Simulation summary

Experiment gives GaInO3 (β-Ga2O3 type, C2/m) a band gap of 3.3 eV (approximate). rhombohedral GaInO3 (R32) was studied in HSE06@PBE, where its calculated maximum gap around the Fermi energy equals 2.878 eV and its calculated energy of the lowest unoccupied state relative to the highest occupied state equals 2.878 eV.